## LaFeO3 (space group R-3c), no spin
DFT-PBEsol results
electronic density of states near the Fermi level (within about 0.2 eV): 1.176 states/eV per atom

## VGeSi (space group #43)
DFT-PBEsol results
electronic density of states near the Fermi level (within about 0.2 eV): 0.609 states/eV per atom

## TaWMoN3 (space group P3m1), +2% biaxial strain in the (0001) plane, other dimensions held
DFT-r2SCAN results
electronic density of states near the Fermi level (within about 0.2 eV): 0.492 states/eV per atom

## InTlBi₂ (space group #156)
DFT-PBE results
remark: doubtful
electronic density of states near the Fermi level (within about 0.2 eV): 0.116 states/eV per atom

## AuCu₂ (space group #164)
revPBE results
electronic density of states near the Fermi level (within about 0.2 eV): 0.296 states/eV per atom
⟨vF⟩: 10.90 10⁵ m/s

## L12 Pd₃Pt (space group #221)
DFT-PBE results
electronic density of states near the Fermi level (within about 0.2 eV): 1.993 states/eV per atom
⟨vF⟩: 2.636 10⁵ m/s
GH: 51.69 GPa
Hill-averaged Young's modulus: 142.1 GPa
C11: 231.8 GPa
C12: 168.3 GPa

## PdNiSi (space group #156), ε_[11̄00] = +0.5%, uniaxial
AM05+SOC results
electronic density of states near the Fermi level (within about 0.2 eV): 0.499 states/eV per atom

## AgAu2Sn (space group F-43m)
WC results
electronic density of states near the Fermi level (within about 0.2 eV): 0.266 states/eV per atom
⟨vF⟩: 9.259 10⁵ m/s

## ScBN₂ (space group #164), constrained to the AlBN₂ lattice
r2SCAN+rVV10 results
remark: doubtful
electronic density of states near the Fermi level (within about 0.2 eV): 0.488 states/eV per atom

## tellurium (space group #221)
DFT-r2SCAN results
electronic density of states near the Fermi level (within about 0.2 eV): 0.538 states/eV per atom
⟨vF⟩: 16.19 10⁵ m/s
C44: 2.49 GPa

## ZrTiGe2 (space group Pmma), +3% shear strain between [010] and [001]
DFT-PBE results
electronic density of states near the Fermi level (within about 0.2 eV): 0.488 states/eV per atom
elastic strain energy: 1.413 meV/atom
shear stress component: 0.791 GPa

## GeSi₃C₃Sn (space group #156)
DFT-PBEsol results
electronic density of states near the Fermi level (within about 0.2 eV): 0.157 states/eV per atom